First-principles data

Rh3SbTe2 (P63/mmc) by r²SCAN+rVV10 => magnetic moment per atom 0.00 μ_B/atom
rhombohedral SrLa$_{6}$Mn$_{4}$Fe$_{3}$GaO$_{24}$ (R3, rhombohedral) by HSE => magnetic moment per atom 0.00 μ_B/atom
cubic Ga$_{2}$Te$_{3}$ (digallium tritelluride) (Fd-3, cubic) by r²SCAN+rVV10 => magnetic moment per atom 0.00 μ_B/atom
trigonal Sn(SeO$_{4}$)$_{2}$ (tin(IV) selenate) (P-3, trigonal) by r²SCAN+rVV10 => magnetic moment per atom 0.00 μ_B/atom
orthorhombic ordered NiGe$_{0.5}$Si$_{0.5}$ (Pmc2$_{1}$, orthorhombic) by r²SCAN => magnetic moment per atom 0.00 μ_B/atom
Mn2Ir3Ge2 (I4/mmm) by r²SCAN => magnetic moment per atom 0.00 μ_B/atom
monoclinic BiVO$_{3}$ (P2$_{1}$/c, monoclinic) by r²SCAN+U => magnetic moment per atom 0.00 μ_B/atom
tetragonal Ni$_{3}$Ir$_{2}$P$_{3}$ (I4/mmm, tetragonal) by r²SCAN => magnetic moment per atom 0.00 μ_B/atom